Calculated properties

[r2SCAN] polar orthorhombic (Pca21) ZrO2 with Al on 6.25% of the cation sites, Ga on 6.25% of the cation sites and compensating vacancies on 3.12% of the O sites, stress-free, one quasi-random Zr28Al2Ga2O62 cell, single domain, axis 1 the long one and 3 along the polarization as counted from fluorite (remark: not checked against measurements; the polar phase is strongly distorted): piezoelectric charge constant d33 = -1.6 pm/V, piezoelectric charge constant d31 = -1.2 pm/V, piezoelectric charge constant d32 = -3.1 pm/V, piezoelectric charge constant d15 = -3.1 pm/V, piezoelectric charge constant d24 = 12.8 pm/V, effective piezoelectric coefficient d33,f of a clamped film along c = -3.09 pm/V
[r2SCAN+rVV10] AlN (wurtzite), O content 6.25% of anion sites, compensating cation vacancies 2.08% of cation sites, (0001) film under -1% biaxial epitaxial strain, Al₄₇N₄₅O₃ cell (remark: not checked against measurements): static k value perpendicular to the c-axis at fixed strain = 7.41, low-frequency dielectric constant for E ∥ c, clamped cell = 8.98